First-principles data

r²SCAN predicts that S4Y3 (space group Cmmm) has an optical absorption per unit volume of a small spherical particle in water between 400 and 700 nm of 2.6 μm²/μm³ and an optical absorption per unit volume of a small spherical particle in water between 700 and 1350 nm of 27 μm²/μm³.
r²SCAN gives ScZn3 (space group Fm-3m) an optical absorption per unit volume of a small spherical particle in water between 400 and 700 nm of 13 μm²/μm³ and an optical absorption per unit volume of a small spherical particle in water between 700 and 1350 nm of 7.1 μm²/μm³.